First-principles data

crystal & case & method & remark & result \\
\hline
diamond (C) & boron–aluminum defect pair (B$_\text{C}$–Al$_\text{C}$), charge +1, spin 1/2, about Cs symmetry, nucleus: C with 4 C at 1.53 to 1.55 Å, 2.37 Å from the atom with the most spin & DFT-HSE06 & probably depends on the cell's size & ¹³C isotropic hyperfine parameter a$_{iso}$ 10.7 MHz; dipolar part of the ¹³C hyperfine interaction, (A∥ − A$_{iso}$)/2 4.75 MHz; integrated spin magnetization in the atom's Voronoi volume 0.032 electrons; net s-electron spin within the atom's projector augmented-wave sphere 0.002 electrons; p contribution to the site's PAW-sphere spin magnetisation 0.024 electrons \\
zincblende SiC & nickel-on-silicon substitution (Ni$_\text{Si}$), 3C polytype, charge +1, spin 1/2, about C3v symmetry, nucleus: C with 4 Si at 1.88 to 1.89 Å, 4.72 Å from the atom with the most spin, mean of 3 alike & PBEsol on HSE06 geometries & - & ¹³C isotropic hyperfine parameter a$_{iso}$ 8.65 MHz; dipolar part of the ¹³C hyperfine interaction, (A∥ − A$_{iso}$)/2 2.83 MHz; integrated spin magnetization in the atom's Voronoi volume 0.025 electrons \\